Calculated properties

| crystal | symmetry | case | measured | method | remark | result |
|---|---|---|---|---|---|---|
| CsRbGa2S4 | C2 | - | - | PBE+D3 | - | energy of mixing from CsGaS2 and RbGaS2 in the C2/c structure 3.942 meV/atom |
| (001)-oriented cubic Na3PS4 surface | - | 10.4 Å thick film | - | PBE+D3 | - | ionization energy 5.85 eV |
| (010)-oriented rhombohedral Pb4 Se5 Sn1 surface | R-3m | 6.4 Å thick film | - | PBE | doubtful: it includes the strain energy of another functional's geometry | surface energy 0.46 J/m2 |
| orthorhombic ordered Ga0.4Al0.6P0.4As0.6 | Imm2 | - | - | PBEsol | - | lowest optical phonon at the zone centre (negative if imaginary) 65.15 cm⁻¹ |
| orthorhombic As1 In1 | Cmc21 | tellurium at the arsenic position (Te_As), 25% Te-doped, under +1.2% (11-20) epitaxial strain | - | PBEsol | - | computed gap between filled and empty levels 0.000 eV |
| NiAl3 | P21/m | (010) surface, 7.2 Å film | - | PBE | doubtful | density of states within about 0.2 eV of the Fermi level 0.503 states/eV per atom |
| (110)-oriented L10 PdNi surface | - | 9.4 Å thick film | - | PBEsol | - | mean distance to the nearest neighbour 2.540 Å; distance between the film's outermost nuclei 7.613 Å; shortest distance between two atoms 2.488 Å |
| α-PbO2-type GeO2 | Pbcn | (001) surface, 9.6 Å film | bulk GeO2 (amorphous): optical gap 5.6 eV (absorption edge, fused glass) | HSE06@PBE | - | computed band gap 4.16 eV |
| (11-20)-oriented hexagonal Na1 P1 Sn1 surface | P63mc | 5.8 Å thick film | - | LDA | - | ionization energy 4.38 eV |
| delafossite AgRhO2 | R-3m | (11-20) surface, 6.2 Å film | - | SCAN | - | ionization energy 4.71 eV |
| BaCoNiAs2 | I-4m2 | (100) surface, 6.1 Å film | - | PBEsol | - | density of states within about 0.2 eV of the Fermi level 0.568 states/eV per atom; largest spin moment on one atom 0.001 μB |
| rock-salt AgCl | Fm-3m | (001) surface, 5.4 Å film | - | PBEsol | - | mean distance to the nearest neighbour 2.662 Å; distance between the film's outermost nuclei 3.003 Å; shortest distance between two atoms 2.662 Å |